Sn$_{3}$Si$_{5}$ (No. 160), pressure: 4 GPa / PBEsol / V/N: 23.8 Å³/atom
Lu$_{3}$YSb$_{2}$Se$_{2}$ (No. 8) / SevenNet-0 (machine-learned potential) / V/N: 25.6 Å³/atom